Crystal & System & Theory & Remark & Result \\
\hline
gas-phase dissociative electron attachment e⁻ + IrCp(CO)(NH3) → Ir(CO)(NH3) + Cp⁻ & - & ωB97M-V//ωB97X-D3(BJ) & not checked against measurements & minimum energy thermochemically required for the reaction at 0 K 1.15 eV \\
bimolecular gas-phase addition step Si$_2$H$_6$ + MoO$_2$Br$_2$ → MoO(SiH$_3$O)(SiH$_3$)Br$_2$ & - & transition-state theory with Eckart tunneling on PW6B95-D3(BJ)//ωB97X-D3(BJ) & not checked against measurements; may be far slower at low pressure & log₁₀ of the rate coefficient in cm³ molecule⁻¹ s⁻¹ at 100 °C in the high-pressure limit -32.4; log₁₀ of the rate coefficient in cm³ molecule⁻¹ s⁻¹ at 200 °C in the high-pressure limit -28.8; log₁₀ of the rate coefficient in cm³ molecule⁻¹ s⁻¹ at 300 °C in the high-pressure limit -26.4; log₁₀ of the rate coefficient in cm³ molecule⁻¹ s⁻¹ at 400 °C in the high-pressure limit -24.7 \\
gas-phase reaction PH2(OMe) → PH2 + OMe & - & a collision-limit estimate on ωB97M(2)//PBE0-D3(BJ) & not checked against measurements & log10 k$_∞$ (s⁻¹), upper bound, 200 °C -18.5; log10 k$_∞$ (s⁻¹), upper bound, 300 °C -12.1; log10 k$_∞$ (s⁻¹), upper bound, 400 °C -7.6 \\
manganese-doped HfO$_2$ in the polar Pca2_1 phase, Mn on 3.12% of cation sites with compensating V_O on 1.56% of O sites & stress-free, one quasi-random Hf31MnO63 cell & r2SCAN & - & mean static relative permittivity at constant strain 21.4; static dielectric constant along the long a axis at fixed strain 19.1; static dielectric tensor component ε$_{22}$ at constant strain 22.9; ε$_{cc}$(0) at fixed strain, c being the polar axis 22.3 \\
elementary step chain-C6* → CCCC* + C2* over Ir(111) & chain-C6: a chain of bare carbon atoms & r²SCAN+rVV10//rev-vdW-DF2 & the same calculation in rev-vdW-DF2 missed its lab check & activation barrier relative to the adsorbed reactant 1.98 eV \\
amorphous In-Ga-Zn oxide (In:Ga:Zn = 2:3:1) & O vacancy (charge +1; the missing O was bonded to 1 In and 2 Ga; nearest metals Ga at 1.8 Å, In at 2.1 Å, Ga at 2.6 Å, Ga at 3.4 Å and Ga at 3.7 Å) & HSE06 & not checked against measurements; a learned potential made the glass & energy with respect to the mean of the two adjacent charge states (positive means this state is never stable) 0.86 eV \\
α-gallium(III) oxide & $\mathrm{Zn_{Ga}}$, charge -1, no free-carrier scattering, averaged over directions & r²SCAN + T-matrix and Boltzmann transport & this method missed its lab check on dopants that give free carriers; the defect's scattering is probably a little low & defect density threshold for 10% suppression of κ$_{ph}$ at T = 300 K 4.5e+20 cm⁻³ \\
adsorbed SiH on the Si-terminated (111) surface of C54-phase TiSi$_2$ at a preadsorbed Si coverage of 17.6 atoms nm⁻² & 1.36 nm² cell & RPBE//rev-vdW-DF2 & the same calculation in rev-vdW-DF2 missed its lab check on clean surfaces; the surface itself rearranges; the layer rearranges into a lower form than its reference; an adsorbed state may be short-lived; the layer has a lower arrangement that the search missed; the search may have missed a lower arrangement of the layer & formation energy relative to SiH$_4$(g) and H$_2$(g) 0.14 eV; E$_{ads}$ − E$_{ads}$(clean surface), positive if weaker -0.06 eV \\